According to r2SCAN, Mg2 Sn1 Zr1 (space group P4/nmm) has an E_form of -0.20 eV atom⁻¹. According to r2SCAN, Cd1 O3 Zn2 (space group Imm2) has an E_form of -1.46 eV atom⁻¹.